Calculated properties

gaseous ZrF4 (name: zirconium tetrafluoride) was studied in binary-encounter-Bethe (BEB) theory on Hartree-Fock orbitals with an ωB97M-V threshold (remark: not checked against measurements; Hartree-Fock's electronic state may differ from DFT's), where its total electron-impact ionization cross section at 500 eV equals 4.71 Å² and its total electron-impact ionization cross section at 1000 eV equals 3.01 Å².
Within transition-state theory on ωB97M-V//r2SCAN+rVV10, bis(ethylcyclopentadienyl)ruthenium adsorbed on a full inhibitor layer of ethanol (bound by EtOH + OH* → C2H5O* + H2O; 5.9 per nm²), less one molecule per cell, on amorphous HfO2 with 6.7×10¹⁴ OH/cm² (slab cell with a surface area of 1.19 nm²) (remark: not checked against measurements; one patch of a glass that a learned potential made; with estimated vibrations) is found to have an Arrhenius activation energy of molecular desorption at 250 °C of 0.93 eV, a 150 °C rate constant for desorption as the intact molecule, as log10(k/s⁻¹) of 7.2, a 250 °C rate constant for desorption as the intact molecule, as log10(k/s⁻¹) of 9.3 and a 350 °C rate constant for desorption as the intact molecule, as log10(k/s⁻¹) of 10.7.
Within rev-vdW-DF2, the decomposition of the OH adsorbate to H and O adatoms on mixed Ni/Si-terminated NiSi(111) (remark: this method missed its lab check) is found to have an activation energy (E_a) relative to the adsorbed reactant state of 0.93 eV.
Within DD-PBE0 on HSE06 geometries, O replacing C neighboring an interstitial H atom (O_C–H_i) in 4H-SiC [No. 186] (4H polytype, carbon k site, 0 charge state, spin-1/2, approximate point group C1) (remark: this charge is never the stable one) is found to have a total carbon spin population of 0.20 electrons, a total hydrogen spin population of 0.09 electrons, a total oxygen spin population of 0.06 electrons and a total silicon spin population of 0.66 electrons.
Within transition-state theory on optB88-vdW//r2SCAN+rVV10, the reaction C4H12NSi* + H2O → C4H13NOSi + H* at a full inhibitor layer of bis(dimethylamino)dimethylsilane (bound by SiMe2(NMe2)2 + H* → SiC4H12N* + C2H7N; 2.1 per nm²) on amorphous SiO2 with 4.1×10¹⁴ OH/cm² (surface cell area 1.45 nm², p = 10 Pa) (remark: r2SCAN+rVV10 missed its lab check on layers' densities and losses; one patch of a glass that a learned potential made; the loss may only thin the layer; the slab has a lower form) is found to have a lg(r_net / s⁻¹) per site, competing pathways excluded, T = 150 °C of -11.6, a lg(r_net / s⁻¹) per site, competing pathways excluded, T = 250 °C of -9.4, a lg(r_net / s⁻¹) per site, competing pathways excluded, T = 350 °C of -7.9 and a lg(r_net / s⁻¹) per site, competing pathways excluded, T = 450 °C of -6.8.
the gas-phase reaction Ti(NMe2)3(NiPr2) → Ti(NHiPr)(NMe2)3 + propene was studied in ωB97M(2)//PBE0-D3(BJ) (remark: not checked against measurements), where its reaction enthalpy at 298 K equals 75.4 kJ/mol.
An O atom (bonded to 1 Ga and 2 Zn; to 1 In, 1 Ga and 2 Zn without the defect; 2.75 Å from the defect) at an O vacancy holding one H (charge +1; as H on metal; the missing O was bonded to 3 In and 1 Zn; nearest metals Zn at 1.9 Å, In at 2.2 Å, In at 2.3 Å, In at 2.7 Å and Zn at 3.6 Å) in amorphous oxide with a metal composition of In:Ga:Zn = 1:1:2 was studied in r2SCAN meta-GGA (remark: not checked against measurements; a learned potential made the glass; includes a lasting rearrangement of the glass; without the cell's charged background, about 0.2 eV higher per unit of positive charge; with the core hole its sign may differ), where its initial-state oxygen 1s core-electron binding energy minus its mean value in the film without defects equals 0.34 eV and its ΔE_B(O 1s, initial state) with respect to the same site in the defect-free cell equals 0.08 eV.
Within PBEsol ΔSCF on r2SCAN+rVV10 geometries, a C atom (bonded to 3 H and N; C-N 1.45 Å; one of 2 alike) of intact adsorbed Ta(NMe2)5 on (2×2) phase of fcc-site O on Ir(111) at 1/4 ML coverage (surface coverage 0.98 nm⁻²) (remark: its lab check passed, but had no case like this; at best metastable, as a reacted form is lower) is found to have an E_B(C 1s) (E_F = 0, calibrated to one experimental line) of 284.79 eV.
Within ωB97M-V//ωB97X-D3(BJ), gaseous Ru(O2CH)2⁻ (doublet, anion of: bis(formato)ruthenium) (remark: a ground state's spin is unsure) is found to have a change in electronic energy from doublet to quartet of 0.06 eV.
A C atom (bonded to H and 2 C; one of 2 alike) of intact adsorbed CoCp(CO)2 on pristine TiN (100) facet (surface coverage 0.86 nm⁻²) was studied in r2SCAN+rVV10 (remark: partly dissociated, with a bond stretched by over 18%), where its bond length d(C-H) equals 1.08 Å, its d_min(C–C) equals 1.37 Å, its max. C-C bond distance equals 1.44 Å and its height z (z = 0 at the top heavy atom of the adsorbate-free surface) equals 3.6 Å.
Within RPBE//rev-vdW-DF2, CH3CCH3/Al3Ti(110) (Al-terminated) (remark: the same calculation in rev-vdW-DF2 missed its lab check) is found to have a formation energy (reference species: CH4(g), H2(g)) of 3.24 eV.
Within DD-PBE0, V_O in a-In-Ga-Zn-O (In:Ga:Zn = 3:1:2) (168-atom supercell, sample 7) (remark: a learned potential made the glass; not checked against measurements) is found to have an energy of the conduction band minimum relative to the (+2/0) transition level, between each charge state's most favourable site of -0.34 eV.